DFT results

## wurtzite GaN(0001) thin-film capacitor with its top and bottom Ni(111) electrodes shorted together, 8 cation planes thick, fcc Ni strained to fit the film, abrupt single-domain model, at the interface that the polarization points away from
r2SCAN+rVV10 results
remark: not checked against measurements
d_int (last cation plane of the film to first plane of the electrode): 2.49 Å
buckling of the interfacial electrode plane: 0.07 Å
areal charge density σ of the nearer electrode half from Bader analysis: 3.52 e/nm²
mean magnetic moment in the electrode's first plane: 0.78 μB
Bader atomic charge averaged over the film's outermost N atoms: -1.50 e
maximum height of the film's N atoms above its outermost cation plane: 0.71 Å

## quartz (O2Si) (P3_221), Si-site Sb (Sb_{Si}), charge 0, spin 1/2, about C1 symmetry, nucleus: O with 1 Si at 1.61 Å and 1 Sb at 1.91 Å, 1.91 Å from the atom with the most spin
HSE06 results
isotropic hyperfine interaction with the oxygen-17 nucleus: -40.8 MHz
electron–nuclear dipolar coupling constant T for ¹⁷O (A∥ = A_iso + 2T): -3.77 MHz
CQ(¹⁷O): -6.77 MHz
asymmetry of the EFG tensor: 0.31
Voronoi atomic spin population ρ: 0.022 electrons
site-projected net spin of s character (PAW sphere): 0.005 electrons

## m-ZrO2 (100) slab in vacuum (P21/c, 6 cation layers), clean slab with optimized in-plane lattice vectors, areas as cleaved
r2SCAN+rVV10 results
remark: not checked against measurements
⟨M–O⟩ bond length of 2-coordinated surface O atoms: 1.98 Å
Bader partial charge averaged over surface oxygen atoms bridging 2 cations: -1.21 e
⟨M–O⟩ bond length of 4-coordinated surface O atoms: 2.25 Å
Bader partial charge averaged over surface oxygen atoms bridging 4 cations: -1.39 e

## TaN (tantalum nitride) (P-6m2), freestanding 0.72 nm (0001) film, 5 atomic layers thick, Ta-terminated top and bottom, top side covered with 6.7 ordered Cl adatoms per nm², current in the [1-100] direction at 300 K
r²SCAN results
remark: not checked against measurements; a slightly lower magnetic state may exist; the adsorbed atoms are so close that they probably repel and overlap
ballistic-limit G/W: 4.61 G₀/nm
specific ballistic conductance Gb/A: 0.495 ×10¹⁵ S/m²
bulk-normalized ballistic conductance per area: 13.8
electrical conductivity normalized to the bulk value for the same constant relaxation time: 11.0